Crystal  Symmetry  Theory  Result  observed
Cs2TlAsI6  R-3, rhombohedral  r2SCAN+rVV10  ρ 4.90 g/cm³; decomposition energy (negative if stable) 40 meV/atom; E_coh 2.52 eV/atom  -
LiMg2InTe3  P3m1  r2SCAN+rVV10  ρ 4.20 g/cm³; E_coh 3.03 eV/atom  -
AuCrSeS  R3m  r2SCAN  ρ 7.18 g/cm³; E_coh 3.75 eV/atom  -
Ca2ScN2  P-3m1  PBEsol  ρ 2.92 g/cm³; electronic DOS g(EF) 0.15 per eV per atom  -
Ti5B4N3  P-3m1  PBE  ρ 4.95 g/cm³; decomposition energy (negative if stable) 27 meV/atom; E_coh 6.97 eV/atom; electronic DOS g(EF) 0.40 per eV per atom  -
Pb2MgWO6  R3  r2SCAN  ρ 9.33 g/cm³; decomposition energy (negative if stable) 6 meV/atom; E_coh 5.33 eV/atom  Pb2MgWO6 (C2221): density = 9190 kg/m³
Y2NH2  P-3m1, trigonal  optB86b-vdW  ρ 5.11 g/cm³; decomposition energy (negative if stable) 6 meV/atom; electronic DOS g(EF) 0.31 per eV per atom  -
Li7Mn2O6F3  P-31m, trigonal  r2SCAN+U  ρ 3.53 g/cm³; decomposition energy (negative if stable) 1 meV/atom  -